## wurtzite gallium(III) nitride (No. 186), Mn substituting for Ga next to P substituting for N, charge +2, spin 1, about C3v symmetry, nucleus: Ga with 4 N at 1.93 to 1.95 Å, 5.77 Å from the atom with the most spin, mean of 6 alike
DFT-HSE06 results
remark: the isotropic part lacks core polarization
⁶⁹Ga A-tensor eigenvalue of least magnitude: 1.78 MHz
intermediate-magnitude principal value of the ⁶⁹Ga hyperfine tensor: 1.87 MHz
largest-magnitude principal value of the ⁶⁹Ga hyperfine tensor: 2.20 MHz